Simulation summary

Within DFT-r2SCAN, In2O3 (Ia-3) with Ti on 6.25% of the In sites (1.9×10²¹ cm⁻³) (periodic array of neutral dopants, site beside 6 O, at the undoped r2SCAN lattice, site symmetry 2, no spin-orbit coupling) (remark: not checked against measurements; another form is close in energy, and other methods may prefer it) is found to have an average energy of the resonant Ti d level in the conduction band (VBM = 0) of 3.89 eV, a bottom of the Ti d level in the conduction band, measured from the valence band maximum of 3.60 eV, a highest energy of the Ti d manifold in the CB relative to the VB edge of 4.50 eV, a filling fraction of the Ti d band within the conduction band of 0.0 % and a percentage titanium character of the resonant Ti d level in the conduction band of 71 %.

In2O3 (Ia-3) with Ti on 3.12% of the In sites (9.5×10²⁰ cm⁻³) (periodic array of neutral dopants, site beside 6 O, at the undoped r2SCAN lattice, site symmetry 2, no spin-orbit coupling) was studied in DFT-r2SCAN (remark: not checked against measurements; another form is close in energy, and other methods may prefer it), where its average energy of the resonant Ti d level in the conduction band (VBM = 0) equals 3.64 eV, its bottom of the Ti d level in the conduction band, measured from the valence band maximum equals 3.34 eV, its highest energy of the Ti d manifold in the CB relative to the VB edge equals 4.10 eV, its filling fraction of the Ti d band within the conduction band equals 0.0 % and its percentage titanium character of the resonant Ti d level in the conduction band equals 68 %.